| Compound | System | Functional | Minimum interatomic separation between Y and H [Å] | R_Y–O [Å] |
|---|---|---|---|---|
| gaseous YH2(OH)⁺ | doublet, rearranged, cation of: dihydrido(hydroxo)yttrium | ωB97X-D3(BJ) | 2.516 | 1.913 |